DFT results

Crystal  Case  Functional  Remark  Result
the gas-phase dissociative ionization e⁻ + CH2FCH2 → C2H4⁺ + F + 2 e⁻  parent molecule: 2-fluoroethyl radical  CCSD(T)//ωB97X-D3(BJ)  not checked against measurements  thermochemical threshold at 0 K 12.40 eV
gaseous Ti(NH2)(NMe2)2⁻  anion of: amidobis(dimethylamido)titanium  ωB97M-V//ωB97X-D3(BJ)  a ground state's spin is unsure; the ion is at best metastable  2S+1 (ground state) 3
aqueous Si-O scission with H$_2$F$_3$⁻ as the etching species (SiF$_3$-OSi(OH)$_3$ cluster for SiO$_2$)  3 further explicit waters, etchant at 1 mol/L, associative path  r2SCAN-D4/SMD//B3LYP-D4  this method missed its lab check  Gibbs free energy of TS4 (Si–O cleavage and H transfer) relative to the separated reactants at 25 °C -34.5 kJ/mol; product-complex free energy at 25 °C, referenced to the free reactants -70.8 kJ/mol
the reaction CHOH* → COH* + H* on Si-terminated hexagonal MoSi2(10-11)  -  r2SCAN+rVV10//rev-vdW-DF2  the same calculation in rev-vdW-DF2 missed its lab check; the barrier may be too low, as DFT didn't follow the whole path  E$_a$ from the adsorbed reactant 0.83 eV